Relaxed structures from a DFT study of NH3 adsorbed on Ru(0001) precovered with 1.3 hfac per nm²

They can include metastable forms and reference structures, such as a clean host or a free molecule. Learned potentials proposed many of the starting structures, and made any amorphous part.

A slab (C10F12H5NO4Ru100), relaxed in rev-vdW-DF2 with the first 50 atoms held:
132
Lattice="13.5531 0 0 -6.7765 11.7373 0 0 0 25" pbc="T T F"
Ru 0 1.565 6
Ru 2.711 1.565 6
Ru 5.421 1.565 6
Ru 8.132 1.565 6
Ru 10.842 1.565 6
Ru -1.355 3.912 6
Ru 1.355 3.912 6
Ru 4.066 3.912 6
Ru 6.777 3.912 6
Ru 9.487 3.912 6
Ru -2.711 6.26 6
Ru 0 6.26 6
Ru 2.711 6.26 6
Ru 5.421 6.26 6
Ru 8.132 6.26 6
Ru -4.066 8.607 6
Ru -1.355 8.607 6
Ru 1.355 8.607 6
Ru 4.066 8.607 6
Ru 6.776 8.607 6
Ru -5.421 10.955 6
Ru -2.711 10.955 6
Ru 0 10.955 6
Ru 2.711 10.955 6
Ru 5.421 10.955 6
Ru 1.355 0.782 8.138
Ru 4.066 0.782 8.138
Ru 6.777 0.782 8.138
Ru 9.487 0.782 8.138
Ru 12.198 0.782 8.138
Ru 0 3.13 8.138
Ru 2.711 3.13 8.138
Ru 5.421 3.13 8.138
Ru 8.132 3.13 8.138
Ru 10.843 3.13 8.138
Ru -1.355 5.477 8.138
Ru 1.355 5.477 8.138
Ru 4.066 5.477 8.138
Ru 6.777 5.477 8.138
Ru 9.487 5.477 8.138
Ru -2.711 7.825 8.138
Ru 0 7.825 8.138
Ru 2.711 7.825 8.138
Ru 5.421 7.825 8.138
Ru 8.132 7.825 8.138
Ru -4.066 10.172 8.138
Ru -1.355 10.172 8.138
Ru 1.355 10.172 8.138
Ru 4.066 10.172 8.138
Ru 6.777 10.172 8.138
Ru 5.41 1.562 10.244
Ru -2.696 6.247 10.237
Ru 0 1.569 10.274
Ru 2.704 1.568 10.267
Ru 8.129 1.571 10.265
Ru 10.84 1.555 10.291
Ru -1.342 3.905 10.273
Ru 1.362 3.91 10.279
Ru 4.068 3.922 10.266
Ru 6.779 3.911 10.272
Ru 9.485 3.903 10.29
Ru 0.007 6.272 10.275
Ru 2.711 6.274 10.289
Ru 5.429 6.263 10.282
Ru 8.124 6.265 10.287
Ru -4.085 8.615 10.253
Ru -1.339 8.618 10.254
Ru 1.348 8.6 10.306
Ru 4.07 8.608 10.284
Ru 6.769 8.613 10.275
Ru -2.717 10.949 10.264
Ru -5.422 10.953 10.281
Ru 0.02 10.954 10.278
Ru 2.721 10.956 10.291
Ru 5.428 10.952 10.28
Ru 1.352 0.794 12.336
Ru 4.027 0.811 12.307
Ru 12.225 0.754 12.332
Ru 0.043 3.094 12.32
Ru 2.709 3.118 12.332
Ru -1.326 5.493 12.329
Ru 1.404 5.468 12.332
Ru 4.055 5.499 12.329
Ru 9.508 5.526 12.303
Ru -2.746 7.823 12.289
Ru 2.748 7.847 12.345
Ru 5.428 7.825 12.34
Ru 8.113 7.825 12.333
Ru -1.408 10.209 12.335
Ru 1.376 10.162 12.341
Ru 4.082 10.179 12.34
Ru 6.78 10.179 12.341
Ru 6.739 0.756 12.372
Ru 9.486 0.807 12.365
Ru 5.367 3.122 12.392
Ru 10.906 3.138 12.374
Ru 8.175 3.154 12.424
Ru 6.813 5.477 12.372
Ru -4.012 10.166 12.386
Ru 0.004 7.822 12.505
O 8.646 1.802 14.106
O 7.272 4.261 14.097
O -2.615 9.855 14.076
C 7.405 1.213 14.34
C 6.131 3.504 14.344
O -1.104 5.712 14.333
C -2.429 8.46 14.283
C 6.216 2.053 14.44
N 10.968 3.257 14.549
C -0.402 6.853 14.509
C -0.977 8.164 14.49
H 11.624 2.567 14.926
H 10.033 3.03 14.915
H -2.281 4.188 14.871
H 5.376 1.583 14.957
F 1.548 5.554 14.97
H -0.416 8.94 15.023
F 1.553 10.83 15.027
F 4.854 5.418 15.056
F -4.656 8.392 15.173
C 7.512 0.128 15.406
C 5.239 4.155 15.401
C 0.797 6.617 15.419
C -3.369 8.002 15.398
F 1.624 7.678 15.527
F 4.111 3.442 15.628
F -3.386 6.655 15.554
F -0.462 11.326 15.718
F 8.049 0.627 16.546
F 5.898 4.264 16.579
F -3.006 8.536 16.594
F 0.389 6.287 16.665

A slab (C10F12H5NO4Ru100), relaxed in rev-vdW-DF2 with the first 50 atoms held:
132
Lattice="13.5531 0 0 -6.7765 11.7373 0 0 0 25" pbc="T T F"
Ru 0 1.565 6
Ru 2.711 1.565 6
Ru 5.421 1.565 6
Ru 8.132 1.565 6
Ru 10.842 1.565 6
Ru -1.355 3.912 6
Ru 1.355 3.912 6
Ru 4.066 3.912 6
Ru 6.777 3.912 6
Ru 9.487 3.912 6
Ru -2.711 6.26 6
Ru 0 6.26 6
Ru 2.711 6.26 6
Ru 5.421 6.26 6
Ru 8.132 6.26 6
Ru -4.066 8.607 6
Ru -1.355 8.607 6
Ru 1.355 8.607 6
Ru 4.066 8.607 6
Ru 6.776 8.607 6
Ru -5.421 10.955 6
Ru -2.711 10.955 6
Ru 0 10.955 6
Ru 2.711 10.955 6
Ru 5.421 10.955 6
Ru 1.355 0.782 8.138
Ru 4.066 0.782 8.138
Ru 6.777 0.782 8.138
Ru 9.487 0.782 8.138
Ru 12.198 0.782 8.138
Ru 0 3.13 8.138
Ru 2.711 3.13 8.138
Ru 5.421 3.13 8.138
Ru 8.132 3.13 8.138
Ru 10.843 3.13 8.138
Ru -1.355 5.477 8.138
Ru 1.355 5.477 8.138
Ru 4.066 5.477 8.138
Ru 6.777 5.477 8.138
Ru 9.487 5.477 8.138
Ru -2.711 7.825 8.138
Ru 0 7.825 8.138
Ru 2.711 7.825 8.138
Ru 5.421 7.825 8.138
Ru 8.132 7.825 8.138
Ru -4.066 10.172 8.138
Ru -1.355 10.172 8.138
Ru 1.355 10.172 8.138
Ru 4.066 10.172 8.138
Ru 6.777 10.172 8.138
Ru 5.41 1.565 10.244
Ru 10.84 1.545 10.285
Ru -0.003 1.559 10.267
Ru 2.707 1.567 10.265
Ru 8.131 1.572 10.263
Ru -1.344 3.915 10.28
Ru 1.371 3.915 10.287
Ru 4.068 3.916 10.271
Ru 6.776 3.91 10.273
Ru 9.485 3.913 10.301
Ru -2.701 6.267 10.258
Ru 0.005 6.264 10.277
Ru 2.708 6.258 10.289
Ru 5.426 6.26 10.281
Ru 8.123 6.258 10.285
Ru -4.073 8.609 10.265
Ru -1.343 8.622 10.253
Ru 1.361 8.599 10.286
Ru 4.076 8.609 10.285
Ru 6.768 8.61 10.283
Ru -5.421 10.948 10.272
Ru 5.428 10.948 10.275
Ru -2.717 10.953 10.262
Ru 0.012 10.953 10.26
Ru 2.715 10.954 10.284
Ru 12.225 0.742 12.329
Ru 1.353 0.777 12.334
Ru 4.029 0.763 12.316
Ru 0.042 3.064 12.311
Ru 2.712 3.107 12.337
Ru 4.036 5.486 12.334
Ru 9.565 5.518 12.332
Ru 2.753 7.849 12.338
Ru 5.431 7.816 12.338
Ru 8.111 7.844 12.334
Ru -4.065 10.182 12.33
Ru -1.363 10.212 12.318
Ru 1.364 10.152 12.334
Ru 4.071 10.172 12.337
Ru 6.783 10.171 12.341
Ru 6.732 0.74 12.364
Ru 9.472 0.795 12.358
Ru 5.367 3.121 12.404
Ru 10.91 3.083 12.364
Ru 8.172 3.154 12.428
Ru -1.342 5.438 12.406
Ru 1.354 5.445 12.369
Ru 6.817 5.464 12.359
Ru -2.721 7.899 12.355
Ru 0.025 7.879 12.431
O 8.606 1.816 14.093
O 7.28 4.285 14.096
O 0.04 5.597 14.07
O -2.764 5.742 14.097
C 7.358 1.237 14.326
C -2.622 7.113 14.319
C 6.18 2.099 14.431
C 6.131 3.548 14.351
C -0.007 6.955 14.372
N 10.991 3.064 14.537
C -1.271 7.665 14.45
H 10.143 2.59 14.883
H 11.815 2.587 14.912
H 10.992 4.042 14.868
H 5.338 1.64 14.955
F 4.861 5.478 15.036
F 8.649 7.331 15.039
H -1.222 8.618 14.982
F 2.288 7.024 15.108
F 1.681 11.039 15.183
C 7.46 0.188 15.423
C 5.246 4.219 15.401
C -3.607 7.598 15.376
C 0.999 7.282 15.472
F 4.118 3.513 15.645
F -3.511 8.929 15.596
F -0.47 11.228 15.581
F 0.941 8.573 15.853
F 7.741 0.769 16.621
F 5.912 4.347 16.572
F 0.751 6.519 16.567
F -3.389 6.973 16.562

A slab (C10F12H5NO4Ru100), relaxed in rev-vdW-DF2 with the first 50 atoms held:
132
Lattice="13.5531 0 0 -6.7765 11.7373 0 0 0 25" pbc="T T F"
Ru 0 1.565 6
Ru 2.711 1.565 6
Ru 5.421 1.565 6
Ru 8.132 1.565 6
Ru 10.842 1.565 6
Ru -1.355 3.912 6
Ru 1.355 3.912 6
Ru 4.066 3.912 6
Ru 6.777 3.912 6
Ru 9.487 3.912 6
Ru -2.711 6.26 6
Ru 0 6.26 6
Ru 2.711 6.26 6
Ru 5.421 6.26 6
Ru 8.132 6.26 6
Ru -4.066 8.607 6
Ru -1.355 8.607 6
Ru 1.355 8.607 6
Ru 4.066 8.607 6
Ru 6.776 8.607 6
Ru -5.421 10.955 6
Ru -2.711 10.955 6
Ru 0 10.955 6
Ru 2.711 10.955 6
Ru 5.421 10.955 6
Ru 1.355 0.782 8.138
Ru 4.066 0.782 8.138
Ru 6.777 0.782 8.138
Ru 9.487 0.782 8.138
Ru 12.198 0.782 8.138
Ru 0 3.13 8.138
Ru 2.711 3.13 8.138
Ru 5.421 3.13 8.138
Ru 8.132 3.13 8.138
Ru 10.843 3.13 8.138
Ru -1.355 5.477 8.138
Ru 1.355 5.477 8.138
Ru 4.066 5.477 8.138
Ru 6.777 5.477 8.138
Ru 9.487 5.477 8.138
Ru -2.711 7.825 8.138
Ru 0 7.825 8.138
Ru 2.711 7.825 8.138
Ru 5.421 7.825 8.138
Ru 8.132 7.825 8.138
Ru -4.066 10.172 8.138
Ru -1.355 10.172 8.138
Ru 1.355 10.172 8.138
Ru 4.066 10.172 8.138
Ru 6.777 10.172 8.138
Ru 4.09 3.912 10.241
Ru 0.001 1.568 10.27
Ru 2.708 1.551 10.251
Ru 5.412 1.568 10.277
Ru 8.136 1.565 10.281
Ru 10.842 1.571 10.281
Ru -1.361 3.905 10.29
Ru 1.339 3.922 10.252
Ru 6.792 3.904 10.28
Ru 9.488 3.921 10.299
Ru -2.715 6.261 10.28
Ru -0.006 6.269 10.29
Ru 2.707 6.265 10.273
Ru 5.421 6.271 10.27
Ru 8.132 6.25 10.255
Ru -4.045 8.609 10.252
Ru -1.341 8.611 10.292
Ru 1.363 8.606 10.276
Ru 4.064 8.605 10.283
Ru 6.759 8.623 10.254
Ru -5.412 10.943 10.278
Ru -2.711 10.972 10.29
Ru -0.003 10.954 10.28
Ru 2.714 10.951 10.272
Ru 5.416 10.961 10.274
Ru 1.292 0.779 12.35
Ru 6.81 0.752 12.333
Ru 9.492 0.769 12.337
Ru 12.153 0.766 12.331
Ru 8.162 3.117 12.331
Ru 10.832 3.097 12.343
Ru 2.702 3.161 12.29
Ru -1.336 5.43 12.329
Ru 1.372 5.48 12.32
Ru 4.022 5.48 12.315
Ru 6.728 5.512 12.33
Ru 2.73 7.812 12.334
Ru 8.112 7.865 12.295
Ru -4.072 10.176 12.329
Ru -1.36 10.189 12.327
Ru 1.388 10.185 12.321
Ru 4.062 10.168 12.334
Ru 6.766 10.191 12.329
Ru 0.039 3.07 12.388
Ru 5.426 3.117 12.361
Ru -2.717 7.826 12.358
Ru 0.037 7.844 12.398
Ru 5.444 7.781 12.396
Ru 4.069 0.781 12.504
Ru 9.486 5.475 12.505
O 1.007 2.044 14.076
O 6.405 6.732 14.073
C 2.312 2.569 14.282
O 5.368 2.742 14.344
C 7.709 7.256 14.286
O -2.804 7.427 14.358
C 3.281 1.448 14.494
C 4.707 1.585 14.522
C 8.668 6.127 14.488
C -3.461 6.254 14.514
N -0.026 7.861 14.581
H -1.02 7.728 14.845
F 6.789 0.53 15.04
H 2.871 0.577 15.021
F -1.387 5.171 14.979
H 8.249 5.255 15.005
H 0.528 7.104 14.994
H 0.309 8.746 14.973
F 1.311 4.583 15.138
F 6.676 9.229 15.175
C 5.48 0.64 15.438
C 2.253 3.613 15.396
C -2.688 5.311 15.424
C 7.648 8.297 15.404
F 10.342 4.075 15.522
F -1.803 11.117 15.484
F 3.424 4.248 15.59
F -4.743 8.969 15.564
F 1.893 3.051 16.578
F 7.352 7.717 16.597
F 5.502 1.111 16.702
F -2.594 5.82 16.675
